Computed values

amorphous Ga-Zn oxide (Ga:Zn = 2:1), Ga atom (bonded to 4 O; 3.71 Å from the defect) at an O vacancy (charge 0; the missing O was bonded to 3 Ga; nearest metals Ga at 1.3 Å, Ga at 1.8 Å, Ga at 2.9 Å, Zn at 3.4 Å and Ga at 3.5 Å)
functional: r2SCAN
remark: such values missed their lab check; a learned potential made the glass; includes a lasting rearrangement of the glass
quadrupole coupling C_Q of ⁷¹Ga: -16.0 MHz
field-gradient asymmetry η: 0.57

amorphous Ga2O3, Ga atom (bonded to 5 O at 1.88 to 2.01 Å), defect-free, quenched sample 6
functional: r²SCAN with semicore states
remark: such values missed their lab check; a learned potential made the glass
quadrupole coupling C_Q of ⁷¹Ga: 4.6 MHz

amorphous indium-gallium oxide (1:5 In:Ga), Ga atom (bonded to 5 O at 1.88 to 2.02 Å), melt-quench model no. 4, without defects
functional: r²SCAN with semicore states
remark: such values missed their lab check; a learned potential made the glass
quadrupole coupling C_Q of ⁷¹Ga: -7.8 MHz

amorphous In-Ga oxide (In:Ga = 1:2), Ga atom (bonded to 4 O at 1.83 to 1.85 Å), defect-free, quenched sample 7
functional: LAK on r²SCAN geometries
remark: such values missed their lab check; a learned potential made the glass; the sign means little, as η is near 1
quadrupole coupling C_Q of ⁷¹Ga: -13.6 MHz

In-Ga-Zn oxide (amorphous, 1:2:1 metal atomic ratio), Ga atom (bonded to 4 O; 3.01 Å from the defect) at an O vacancy holding one H (charge +1; as H on metal; the missing O was bonded to 2 Ga and 1 Zn; nearest metals Ga at 1.6 Å, Zn at 2.6 Å, Ga at 2.7 Å, Ga at 2.9 Å and Ga at 3.1 Å)
functional: r2SCAN
remark: such values missed their lab check; a learned potential made the glass
quadrupole coupling C_Q of ⁷¹Ga: 11.2 MHz
field-gradient asymmetry η: 0.50

amorphous gallium-zinc oxide (1:1 Ga:Zn), Ga atom (bonded to 4 O; 3.79 Å from the defect) at an O vacancy holding one H (charge -1; as H on metal; the missing O was bonded to 2 Ga and 1 Zn; nearest metals Zn at 1.7 Å, Ga at 1.9 Å, Zn at 2.5 Å, Zn at 3.0 Å and Ga at 3.1 Å)
functional: r2SCAN
remark: such values missed their lab check; a learned potential made the glass; metals trap two of the electrons; includes a lasting rearrangement of the glass; the sign means little, as η is near 1
quadrupole coupling C_Q of ⁷¹Ga: -18.2 MHz
field-gradient asymmetry η: 1

In-Ga-Zn oxide (amorphous, 3:1:1 metal atomic ratio), Ga atom (bonded to 4 O; 3.86 Å from the defect) at an O vacancy (charge +2; the missing O was bonded to 2 In and 1 Ga; nearest metals Ga at 2.1 Å, In at 2.2 Å, In at 2.3 Å, In at 3.2 Å and Zn at 3.3 Å)
functional: LAK on r²SCAN geometries
remark: such values missed their lab check; a learned potential made the glass; includes a lasting rearrangement of the glass
quadrupole coupling C_Q of ⁷¹Ga: -18.2 MHz

amorphous gallium-zinc oxide (5:1 Ga:Zn), Ga atom (bonded to 5 O; 3.78 Å from the defect) at an O vacancy holding one H (charge -1; as H on metal; the missing O was bonded to 3 Ga; nearest metals Ga at 1.9 Å, Ga at 2.0 Å, Ga at 2.5 Å, Ga at 2.9 Å and Zn at 3.0 Å)
functional: HSE06 on r²SCAN geometries
remark: such values missed their lab check; a learned potential made the glass; metals trap two of the electrons; includes a lasting rearrangement of the glass; the sign means little, as η is near 1
quadrupole coupling C_Q of ⁷¹Ga: 15.4 MHz

In-Ga-Zn oxide (amorphous, 1:4:1 metal atomic ratio), Ga atom (neighbours O at 1.84, 1.86 and 1.94 Å; H at 1.58 Å; nearest metal Ga at 3.09 Å; 1.58 Å from the defect) at an O vacancy holding one H (charge +1; as H on metal; the missing O was bonded to 2 Ga and 1 Zn; nearest metals Ga at 1.7 Å, Ga at 2.2 Å, Zn at 2.7 Å, Ga at 2.9 Å and Ga at 3.5 Å)
functional: HSE06 on r²SCAN geometries
remark: such values missed their lab check; a learned potential made the glass; the sign means little, as η is near 1
quadrupole coupling C_Q of ⁷¹Ga: -21.4 MHz
field-gradient asymmetry η: 0.95

amorphous In-Ga oxide (In:Ga = 1:1), Ga atom (bonded to 4 O at 1.82 to 1.91 Å) (the 3rd highest in coupling of 3 such), defect-free, quenched sample 6
functional: r²SCAN with semicore states
remark: such values missed their lab check; a learned potential made the glass
quadrupole coupling C_Q of ⁷¹Ga: -12.7 MHz

In-Ga-Zn oxide (amorphous, 2:3:1 metal atomic ratio), Ga atom (bonded to 4 O at 1.83 to 1.88 Å) (the highest in coupling of 5 such), melt-quench model no. 3, without defects
functional: r²SCAN with semicore states
remark: such values missed their lab check; a learned potential made the glass
quadrupole coupling C_Q of ⁷¹Ga: 19.2 MHz

In-Ga-Zn oxide (amorphous, 1:3:2 metal atomic ratio), Ga atom (bonded to 4 O; 3.40 Å from the defect) at an O vacancy with one H 3.9 Å away (charge -1; as H on metal; the missing O was bonded to 2 Ga and 1 Zn; the metals nearest to the vacant site are Zn at 1.2 Å, Ga at 1.8 Å, Ga at 2.2 Å, Zn at 3.1 Å and Zn at 3.6 Å)
functional: LAK on r²SCAN geometries
remark: such values missed their lab check; a learned potential made the glass; metals trap two of the electrons, and in HSE06 such forms are almost never as stable as charge +1; includes a lasting rearrangement of the glass
quadrupole coupling C_Q of ⁷¹Ga: 11.8 MHz

a-InGaZnO4 cooled at a rate of 3 × 10¹² K/s, Ga atom (bonded to 4 O; 2.42 Å from the defect) at interstitial H (charge -1; as a hydroxyl; nearest metals Ga at 2.4 Å, Ga at 2.4 Å, Zn at 2.6 Å, Ga at 3.2 Å and Ga at 3.3 Å)
functional: r2SCAN
remark: such values missed their lab check; a learned potential made the glass; it may ionize in a larger cell; metals trap two of the electrons, and in HSE06 such forms are almost never as stable as charge +1; the sign means little, as η is near 1
quadrupole coupling C_Q of ⁷¹Ga: 15.6 MHz
field-gradient asymmetry η: 0.99

In-Ga-Zn oxide (amorphous, 2:1:3 metal atomic ratio), Ga atom (bonded to 4 O; 3.19 Å from the defect) at interstitial H (charge -1; as a hydroxyl; nearest metals Zn at 2.1 Å, Zn at 2.3 Å, Zn at 2.4 Å, In at 2.5 Å and In at 2.7 Å)
functional: HSE06 on r²SCAN geometries
remark: such values missed their lab check; a learned potential made the glass; the structure isn't a minimum in HSE06; metals trap two of the electrons, and in HSE06 such forms are almost never as stable as charge +1; includes a lasting rearrangement of the glass
quadrupole coupling C_Q of ⁷¹Ga: 13.9 MHz